DFT results

lone Ru adatom on stepped Rh(111) at the B step (triangular microfacet) by transition-state theory on RPBE with PBEsol's prefactor (remark: the same calculation in r2SCAN+rVV10 missed its lab check on barriers; the adatom is metastable, as it's lower once it enters or rearranges the surface; functionals disagree on its spin; the prefactor is assumed, and may be tenfold off; only a scale, as the barrier is under 3 kT) => push-out rate per path for descending the step at 25 °C 1.4e+11 s⁻¹, push-out rate per path for descending the step at 100 °C 2.6e+11 s⁻¹, push-out rate per path for descending the step at 250 °C 5e+11 s⁻¹, push-out rate per path for descending the step at 400 °C 7.2e+11 s⁻¹
lone Co adatom on stepped Cu(111) at the B step (triangular microfacet) by transition-state theory on RPBE with r2SCAN+rVV10's prefactor (remark: the same calculation in r2SCAN+rVV10 missed its lab check on barriers; the prefactor is assumed, and may be tenfold off) => push-out rate per path for descending the step at 25 °C 2.3e+10 s⁻¹, push-out rate per path for descending the step at 100 °C 5.7e+10 s⁻¹
single Ru adatom at a B step (with a triangular microfacet) of Ru(0001), with Co in every third edge site by transition-state theory on RPBE with PBEsol's prefactor (remark: the same calculation in r2SCAN+rVV10 missed its lab check on barriers; functionals disagree on its spin; the added element's arrangement is assumed; the prefactor is assumed, and may be tenfold off) => push-out rate per path for descending the step at 25 °C 8.4e+06 s⁻¹, push-out rate per path for descending the step at 100 °C 1.1e+08 s⁻¹, push-out rate per path for descending the step at 250 °C 2.2e+09 s⁻¹, push-out rate per path for descending the step at 400 °C 1.1e+10 s⁻¹
Ru/Ir(100), single adatom at a close-packed step by transition-state theory on r2SCAN+rVV10 (remark: this method missed its lab check on barriers; functionals disagree on its spin; the prefactor is assumed, and may be tenfold off) => push-out rate per path for descending the step at 25 °C 1.5e-10 s⁻¹, push-out rate per path for descending the step at 100 °C 4.6e-06 s⁻¹, push-out rate per path for descending the step at 250 °C 0.60 s⁻¹, push-out rate per path for descending the step at 400 °C 410 s⁻¹
Mo monomer at a step with a close-packed edge row on Mo(110) by transition-state theory on r2SCAN+rVV10 (remark: this method missed its lab check on barriers; the slab's magnetism may be an artefact; the prefactor is assumed, and may be tenfold off) => push-out rate per path for descending the step at 25 °C 1.6 s⁻¹, push-out rate per path for descending the step at 100 °C 430 s⁻¹, push-out rate per path for descending the step at 250 °C 250000 s⁻¹, push-out rate per path for descending the step at 400 °C 8.7e+06 s⁻¹